Calculated properties

2H-aluminum nitride, complex formed by beryllium replacing aluminum and hydrogen at an interstitial site, charge 0, C3v symmetry, atom: the defect's H, with 1 N as neighbours by r2SCAN meta-GGA -> distance H···N (to the nearest acceptor that the N-H faces) 2.45 Å, distance N···N (to the nearest acceptor that the N-H faces) 3.25 Å, angle N-H···N (to the nearest acceptor that the N-H faces) 136 degrees